compound & symmetry & case & functional & remark & result & lab value \\
\hline
4H-tin(IV) sulfide & - & 2D form, 1 layer & LDA & - & conduction band minimum below the vacuum level 5.54 eV & SnS2 (P-3m1): electron affinity = 4.2 eV \\
monoclinic Sn$_2$GeC$_3$Si$_4$ & Cm & - & PBEsol & - & average volume per atom 16.1 A^3/atom & - \\
hexagonal ordered FeSe$_{0.5}$Te$_{0.5}$ & P-6m2 & (11-20) slab, 7.8 Å film & PW91 & - & net spin moment 0.98 μB/atom & - \\
wolframite indium niobate & - & - & HSE03 & - & theoretical smallest direct gap 4.529 eV & - \\
tetragonal KCuMnS$_2$ & I-4m2 & (100) slab, 3.9 Å film & PBEsol & - & valence band maximum below the vacuum level 3.22 eV & - \\
orthorhombic CoWP & Pnma & (010) slab, 3.8 Å film & PBEsol & - & E$_{vac}$ − E$_F$ 4.63 eV & - \\
monoclinic ZrTa$_3$C$_4$ & P2$_1$/m & (010) slab, 4.8 Å film & r2SCAN & - & γ$_{surf}$ 3.67 J/m^2 & - \\
trigonal LiIn$_2$ & P-3m1 & - & PBE+D3(BJ)+SOC & - & DOS within ~0.4 eV of E$_F$ 0.348 states/eV per atom & - \\
tetragonal YSc$_2$N$_3$ & I4/mmm & (110) slab, 6.9 Å film & HSE06 & - & conduction band minimum below the vacuum level 2.54 eV & - \\
BaAu5 & P6/mmm & neutral Au vacancy (6-fold site), 36-atom cell, Au-rich & LDA & - & formation energy 0.64 eV & - \\
monoclinic TiSnO$_4$ & P2$_1$/c & - & HSE03 & doubtful: it includes the strain energy of another functional's geometry & ΔE$_{mix}$ vs. Pa-3 SnO$_2$ and Pa-3 TiO$_2$ 6.490 meV atom⁻¹ & - \\
L12-ordered Fe$_3$Pt & - & (111) slab, 8.5 Å film & PBE & doubtful: it includes the strain energy of another functional's geometry & γ$_{surf}$ 2.16 J/m^2 & - \\
S-phase MgCuAl$_2$ & - & (001) slab, 3.5 Å film & PET-OMat-S (machine-learned potential) & - & γ$_{surf}$ 1.44 J/m^2 & - \\
orthorhombic ordered Sn$_{0.5}$Si$_{0.5}$O$_2$ & C222$_1$ & - & PBE & - & electron effective mass m* 0.58 m0 & - \\
cubic YScAuGa & P-43m & titanium-for-yttrium substitution (Ti$_{\mathrm{Y}}$), 1 in 8 & PBEsol & - & a-axis lattice constant 6.861 Å; average distance from the dopant site to its 8 nearest neighbors 2.748 Å; volume change per atom -1.730 % & - \\
rhombohedral ordered PbS$_{0.8}$Se$_{0.2}$ & R-3m & (11-20) slab, 4.2 Å film & PBEsol & - & conduction band minimum below the vacuum level 3.13 eV & - \\
rhombohedral In$_2$Ga$_2$AlP$_5$ & R3m & - & PBE & - & m$_h$* (harmonic average over directions) 0.228 m0 & - \\
η2-AlCu & C2/m & (100) surface, 10.9 Å film & r2SCAN & - & γ$_{surf}$ 1.71 J/m^2 & - \\
PbCl2-type ThS2 & Pnma & (001) surface, 12.8 Å film & HSE03 & - & theoretical band-gap energy 2.20 eV & - \\
rhombohedral LaAlH$_6$ & R-3m & (11-20) slab, 6.4 Å film & PBE & doubtful: it includes the strain energy of another functional's geometry & γ$_{surf}$ 0.40 J/m^2 & - \\
CuPt-ordered In$_{0.5}$Al$_{0.5}$P & R3m & - & GFN1-xTB (tight binding) & - & average volume per atom 23.8 A^3/atom & - \\
Al4P2AsSb & R3m & - & revPBE & - & electron effective mass m* 0.35 m0 & - \\
hexagonal Ta$_2$NbN$_3$ & P-62m & (10-10) slab, 4.5 Å film & PBEsol & - & DOS within ~0.2 eV of E$_F$ 0.969 states/eV per atom & - \\
monoclinic InSn & C2/m & - & PBEsol & - & average volume per atom 25.8 A^3/atom & - \\